First-principles data

At the HSE06 level, hexagonal BaPdO3 (space group P6_3/mmc, No. 194) (remark: doubtful) shows a hole mass (harmonic mean over directions) of 2.083 m_e. According to vdW-DF, hexagonal Zr4N2SbS (space group P-6m2, No. 187) has a calculated band gap of 0.00 eV. According to LDA, tetragonal Rb2SbSeCl5 (space group I4mm, No. 107) has a volume of 26.0 Å³ per atom. According to GGA-PBEsol, trigonal InSnO3 (space group P-31m, No. 162) has a median energy of the optical transitions of 5.604 eV.